Calculated properties

Q: What does r²SCAN give for W3Si4 [I4/mmm] (+3.38% shear strain between [110] and [001])?
A: The density of states within about 0.2 eV of the Fermi level is 0.171 states/eV per atom, the energy relative to the unstrained cell is 11.18 meV/atom and the shear stress is 7.719 GPa.

Q: What does r2SCAN+D4 give for BeCu$_{4}$S$_{4}$Te [R3m]?
A: The density of states within about 0.2 eV of the Fermi level is 0.548 states/eV per atom.

Task: estimate the GGA-PBEsol result for Pb$_{2}$GeSn [Pmm2].
Answer: density of states within about 0.2 eV of the Fermi level 0.249 states/eV per atom

Q: What does optB88-vdW give for Nb2AgC [R-3m]?
A: The density of states within about 0.2 eV of the Fermi level is 0.516 states/eV per atom and the mean Fermi velocity is 4.310 10⁵ m/s.

Q: What does WC give for BaSi$_{2}$ [P6/mmm]?
A: The density of states within about 0.2 eV of the Fermi level is 0.585 states/eV per atom and the mean Fermi velocity is 5.667 10⁵ m/s.

Q: What does HISS give for Y$_{2}$AlSi$_{2}$ [Immm] (+1% biaxial strain in (001), no Poisson relaxation)?
A: The density of states within about 0.2 eV of the Fermi level is 0.358 states/eV per atom, the energy relative to the unstrained cell is 2.785 meV/atom and the mean in-plane stress, positive in tension is 2.095 GPa.

Task: estimate the r²SCAN result for TiNb$_{2}$Si$_{2}$C$_{5}$ [R3m] (at the lattice parameters of HfNb$_{2}$Si$_{2}$C$_{5}$).
Answer: density of states within about 0.2 eV of the Fermi level 0.377 states/eV per atom

Task: estimate the r2SCAN+D3(BJ) result for LiSeS7 [Cm].
Answer: density of states within about 0.2 eV of the Fermi level 0.262 states/eV per atom